| crystal | method | remark | result |
|---|---|---|---|
| amorphous gallium zinc oxide (Ga:Zn = 1:5 in atomic ratio) with interstitial fluorine | DD-PBE0 | a learned potential made the glass; not checked against measurements; a lower hop is often missed; one hop doesn't show how mobile it is | standard deviation across sites of the lowest single-hop activation energy of F, charge -1 0.31 eV |
| interstitial H in amorphous In2O3 (in cells of 150 atoms) | DD-PBE0 | a learned potential made the glass; not checked against measurements; in r2SCAN it would probably ionise first at most sites; a larger cell would probably lower r2SCAN's barrier at most sites | SD over sites of the lowest one-hop barrier, H moving among the metal atoms, q = -1 0.33 eV |
| H interstitial in amorphous In-Ga-Sn-Zn-O with atomic ratio In:Ga:Sn:Zn = 2:1:1:2 | HISS | a learned potential made the glass; not checked against measurements; only 9 of 18 sites gave a value; in r2SCAN it would probably ionise first at some sites; a larger cell would probably lower r2SCAN's barrier at most sites | SD over sites of the lowest one-hop barrier from H on a metal to a hydroxyl, charge state -1 0.37 eV |
| interstitial Cl in amorphous In-Ga-Zn oxide (In:Ga:Zn = 5:1:6) | DD-PBE0 | a learned potential made the glass; not checked against measurements; a lower hop is often missed; one hop doesn't show how mobile it is | standard deviation across sites of the lowest single-hop activation energy of Cl, charge -1 0.52 eV |
| H at an interstitial site in amorphous In-Al-Zn oxide (In:Al:Zn = 3:1:2 at. ratio) | HISS | a learned potential made the glass; not checked against measurements | std. dev. over sites of the lowest single-hop barrier for the proton to move to another O, charge +1 0.30 eV |
| Cl at an interstitial site in amorphous In-Ga-Zn oxide (In:Ga:Zn = 1:4:1 at. ratio) | HSE06 (relaxed in HSE06) | a learned potential made the glass; not checked against measurements; a lower hop is often missed; one hop doesn't show how mobile it is | standard deviation across sites of the lowest single-hop activation energy of Cl, charge -1 0.59 eV |
| F occupying the oxygen site in underdense a-InGaZnO<sub>4</sub> (ρ = 4.75 g cm⁻³) | HSE06 (relaxed in HSE06) | a learned potential made the glass; not checked against measurements; a lower hop is often missed; one hop doesn't show how mobile it is | standard deviation across sites of the lowest single-hop activation energy of F, charge +1 0.46 eV |
| O-site Cl dopant in amorphous InGaZnO (In/Ga/Zn = 2/2/1) | HISS | a learned potential made the glass; not checked against measurements; a lower hop is often missed; one hop doesn't show how mobile it is; the sites that gave a value needn't be typical | standard deviation across sites of the lowest single-hop activation energy of Cl, charge +1 0.56 eV |
| amorphous gallium zinc oxide (Ga:Zn = 1:1 in atomic ratio) with interstitial chlorine | HISS | a learned potential made the glass; not checked against measurements; a lower hop is often missed; one hop doesn't show how mobile it is | standard deviation across sites of the lowest single-hop activation energy of Cl, charge -1 0.69 eV |
| interstitial H in amorphous In-Sb oxide (In:Sb = 5:1) | HSE06 (relaxed in HSE06) | a learned potential made the glass; not checked against measurements; only 4 of 12 sites gave a value; a larger cell would probably lower r2SCAN's barrier at most sites | SD over sites of the lowest one-hop barrier from H on a metal to a hydroxyl, charge state -1 0.14 eV |
| an O vacancy in amorphous In-Ge oxide (In:Ge = 5:1) | HISS | a learned potential made the glass; not checked against measurements | standard deviation across sites of the minimum activation energy for a single vacancy jump, in the +2 charge state 0.39 eV |
| amorphous gallium zinc oxide (Ga:Zn = 5:1 in atomic ratio) with interstitial oxygen | HSE06 (relaxed in HSE06) | a learned potential made the glass; not checked against measurements; a lower hop is often missed | standard deviation over sites of the lowest single-hop barrier (charge -2, the spare oxide ion moves on) 0.29 eV |
| an O vacancy in amorphous In-W oxide (In:W = 5:1) | DD-PBE0 | a learned potential made the glass; not checked against measurements; only 12 of 24 sites gave a value; in r2SCAN it would probably ionise first at most sites; a larger cell would probably lower r2SCAN's barrier at some sites | standard deviation across sites of the minimum activation energy for a single vacancy jump, in the 0 charge state 0.76 eV |